| compound | space group | functional | volume [Å³/atom] |
|---|---|---|---|
| RuCdP2 | No. 160 | DFT (PBEsol) | 20 |